First-principles data

compound, space group, method, remark, energy of mixing from RaI4 and RaBr4 in the P-1 structure [meV/atom]
Br2I2Ra, P1, DFT-r2SCAN, doubtful: the cell and its end members may not have kept one structure, -9.176
ordered RaI0.5Br3.5, P1, DFT-HSE06, doubtful: it includes the strain energy of another functional's geometry, -34.62